Calculated properties

DFT-r2SCAN gives hexagonal C2Hf4SeTe (space group P-6m2) a volume of 16.7 Å³/atom. DFT-PBEsol gives BeK2F4 (space group I-42m) an onset of strong absorption (10 per μm) of 7.789 eV, a reflectance at 589 nm of 2.447 %, a refractive index at 589 nm of 1.371, an extinction coefficient at 589 nm of 0.000, a refractive index at 193 nm of 1.488 and an extinction coefficient at 193 nm of 0.000. DFT-HSE06 gives hexagonal RbSe4TlY2 (space group P-6m2) ((11-20)-plane biaxial strain: +2%, cell clamped out of plane) a mean distance to the nearest neighbour of 3.034 Å, a shortest distance from Se to its first shell of neighbours of 2.895 Å and a longest distance from Se to its first shell of neighbours of 2.917 Å. DFT-PBEsol predicts that AuCu3-type Al3Pu ((001) biaxial strain, ε = +1.5%) has a density of states within about 0.4 eV of the Fermi level of 1.103 states/eV per atom, an energy relative to the unstrained cell of 4.729 meV/atom and a mean in-plane stress, positive in tension of 2.554 GPa. DFT-r2SCAN gives monoclinic Al5IrNi3Ru (space group Cm) a volume of 13.5 Å³/atom. DFT-PBEsol predicts that cubic perovskite BaO3Si (remark: doubtful: two programs disagree under PBEsol) has a lowest optical phonon at the zone centre (negative if imaginary) of 158.8 cm⁻¹. DFT-r2SCAN gives monoclinic B6NbV (space group Cm) (lattice fixed to that of MnVB6) a mean distance to the nearest neighbour of 1.816 Å and a mean distance from the Nb site to its 12 nearest neighbours of 2.273 Å. DFT-r2SCAN gives Y2Mn3NiSi4 (space group P-4m2) (remark: doubtful) a lowest optical phonon at the zone centre (negative if imaginary) of 112.6 cm⁻¹.